Simulation summary

At the revTPSS level, Li5AuCu4 in Cmmm (remark: doubtful: it includes the strain energy of another functional's geometry) shows an E_form of -0.08 eV/atom. At the SOGGA11 level, Na2YBiSe4 in P2/m shows an E_form of -1.18 eV/atom.